DFT results

LDA gives a (100)-oriented surface of VTaO4 (vanadium tantalum oxide) in Cmmm, orthorhombic (6.6 Å thick) a computed Eg of 0.0 eV. PBE+D3(BJ) predicts that a (110) slab of InAs (indium arsenide) (slab thickness of about 9 Å) has an ionization potential (IP) of 4.9 eV. r²SCAN gives As substituting for S (site 1 of 4) in Cd5S4Se in Cm, monoclinic (1 out of 12) (remark: doubtful: the moment doesn't fit the electron count, so bands are partly filled on this k-mesh) a total spin magnetic moment of the cell of 0.556 Bohr magnetons and a largest local spin magnetic moment μ_spin of 0.128 Bohr magnetons. PBEsol gives Ga substituting for Al in B2 NiAl in Pm-3m, cubic (25% Ga-doped) an electronic density of states near the Fermi level (within about 0.4 eV) of 0.455 states/eV per atom.